Computed values

Calculations on Be on an interstitial site at the Shockley partial with a 30° angle between Burgers vector and dislocation line in cubic Si [No. 227] (Burgers vector 1/6⟨112⟩, line along ⟨110⟩, glide plane (111), core structure: glide set, with its core atoms paired along the line, one defect per 15.4 Å of line) with r2SCAN yield a d$_{NN}$(Be) at the dislocation core, q = 0 of 2.15 angstrom, a Löwdin atomic charge of Be at the dislocation core (defect charge state 0) of 1.33 e, a distance from the dislocation core center to the most stable site, q = 0 of 0.9 angstrom and a percentage excess in Voronoi volume, in the pristine core, at its preferred site in charge state 0 of 1.1 %.
Calculations on Be_Ga substitutional defect in the Ga core of a pure-edge Lomer dislocation in cubic GaAs [No. 216] (Burgers vector 1/2⟨110⟩, line along ⟨110⟩, glide plane (001), core structure: 5/7 ring, one defect per 16.0 Å of line) with r2SCAN (remark: the crystal between the cell's cores is strongly sheared) yield a d$_{NN}$(Be), bulk, q = -1 of 2.29 angstrom and a Löwdin charge of Be in the bulk, charge state -1 of 1.36 e.
Calculations on interstitial Be at the As core of the 30° Shockley partial in BAs [F-43m] (Burgers vector 1/6⟨112⟩, line along ⟨110⟩, glide plane (111), core structure: glide set, with its core atoms paired along the line, one defect per 13.5 Å of line) with r2SCAN yield a d$_{NN}$(Be), bulk, q = +2 of 2.07 angstrom and a Löwdin charge of Be in the bulk, charge state +2 of 1.60 e.